DFT results

compound & system & method & result \\
\hline
the second transition state in the aqueous cleavage of the Zr-N bond of Zr(OH)3-NH2 (a cluster model of the oxidised surface of a nitride of Zr) by H3PO4 & 3 further explicit waters, etchant at 1 mol/L, a path on which the metal first binds the new group; at this point: Zr-O forms & ωB97M-V/SMD//B3LYP-D4 & Zr-N Wiberg bond order (bond to the leaving group) 0.38; intrinsic atomic orbital charge on the central Zr 1.74 e; intrinsic atomic orbital charge on the leaving N -0.78 e; Zr-O Wiberg bond order (forming bond) 0.09 \\
the third transition state in the aqueous cleavage of the Zr-N bond of ZrF3-NHZr(OH)3 (a cluster model of the oxidised surface of a nitride of Zr) by HF2⁻ & 3 further explicit waters, etchant at 1 mol/L, a path on which the metal first binds the new group; at this point: Zr-N breaks & ωB97M-V/SMD//B3LYP-D4 & Zr-N Wiberg bond order (bond to the leaving group) 0.05; intrinsic atomic orbital charge on the central Zr 1.97 e; intrinsic atomic orbital charge on the leaving N -1.00 e \\